DFT results

LAK on r2SCAN geometries predicts that an In atom (bonded to 5 O; 2.62 Å from the defect) at an O vacancy (charge +2; the missing O was bonded to 3 In and 2 Zn; nearest metals Zn at 2.2 Å, In at 2.4 Å, In at 2.4 Å, Zn at 2.4 Å and In at 2.6 Å) in amorphous indium zinc oxide with an atomic In:Zn ratio of 1:2 (remark: such values missed their lab check, which had only other elements; a learned potential made the glass) has a ¹¹⁵In quadrupolar coupling constant C_Q of 212 MHz. HSE06 on r2SCAN geometries predicts that an In atom (with a share of the trapped electrons; neighbours O at 2.16, 2.18, 2.24 and 2.43 Å; nearest metal Zn at 2.60 Å; 5.08 Å from the defect) at interstitial H (charge -1; as a hydroxyl; nearest metals Zn at 2.4 Å, Ga at 2.4 Å, Zn at 2.6 Å, Ga at 2.9 Å and Zn at 3.2 Å) in amorphous mixed oxide of indium, gallium and zinc in the atomic proportions 1:3:6 (remark: such values missed their lab check, which had only other elements; a learned potential made the glass; it may ionize in a larger cell; metals trap two of the electrons, and in HSE06 such forms are almost never as stable as charge +1) has a ¹¹⁵In quadrupolar coupling constant C_Q of -420 MHz and a quadrupole asymmetry parameter η of 0.07. r2SCAN gives an In atom (bonded to 5 O; to 4 O without the defect; 3.18 Å from the defect) at an O vacancy (charge +2; the missing O was bonded to 1 In and 3 Zn; nearest metals Zn at 1.8 Å, Zn at 2.4 Å, Zn at 2.5 Å, Zn at 2.9 Å and In at 3.2 Å) in amorphous mixed oxide of indium, gallium and zinc in the atomic proportions 5:1:6 (remark: such values missed their lab check, which had only other elements; a learned potential made the glass) a ¹¹⁵In quadrupolar coupling constant C_Q of -178 MHz and a quadrupole asymmetry parameter η of 0.22. r2SCAN gives an In atom (bonded to 6 O; 2.66 Å from the defect) at interstitial H (charge +1; as a hydroxyl; nearest metals Zn at 2.4 Å, Zn at 2.5 Å, Zn at 2.5 Å, In at 2.7 Å and Ga at 2.9 Å) in amorphous InGaZnO<sub>4</sub> (a-InGaZnO<sub>4</sub>) (remark: such values missed their lab check, which had only other elements; a learned potential made the glass) a ¹¹⁵In quadrupolar coupling constant C_Q of -234 MHz and a quadrupole asymmetry parameter η of 0.13.